Calculations on Ti2Si3C5 [P3m1] (uniaxial [1-100] strain of +2.4%) with HSE03 yield a calculated minimum direct band gap of 1.643 eV.
With PBEsol, we obtain for cubic perovskite cesium magnesium fluoride (lattice fixed to that of RbMgF3) a calculated minimum direct band gap of 7.468 eV.
With HSE06@PBE, we obtain for AlGaSe3 [Cm] a calculated minimum direct band gap of 1.688 eV.
With HSE06@PBE, we obtain for a two-dimensional structure of gallium(II) sulfide (lattice fixed to that of GaSe) a calculated minimum direct band gap of 2.401 eV.
Calculations on lithium metathiogermanate [Cmc2_1] with LDA yield a calculated minimum direct band gap of 2.491 eV.
With HSE06@PBE, we obtain for orthorhombic ZnGeN2 [Pna21] (-3% biaxial strain in the (001) plane) a calculated minimum direct band gap of 3.347 eV. When unstrained ZnGeN2 (orthorhombic, Pna21) is measured, the band gap is 3.3 eV (direct).
With PBE0, we obtain for ordered In0.6Ga0.4P0.4As0.6 [R3m] (1 GPa) a calculated minimum direct band gap of 1.366 eV.
With HSE06@PBE, we obtain for lithium nitride hydride [I4_1/a] a calculated minimum direct band gap of 3.463 eV.